DFT results

Crystal	Method	Remark	ΔHr(T = 298 K) [kJ/mol]	ΔG_rxn (100 °C, 1 bar) [kJ/mol]	ΔG_rxn (200 °C, 1 bar) [kJ/mol]	ΔG_rxn (300 °C, 1 bar) [kJ/mol]	ΔG_rxn (400 °C, 1 bar) [kJ/mol]
the gas-phase ligand exchange TiCpCl3 + Al(CH3)3 → Ti(CH3)Cl3 + Al(CH3)2Cp	ωB97M-V//ωB97X-D3(BJ)	not checked against measurements	94.3	93.9	93.6	93.1	92.6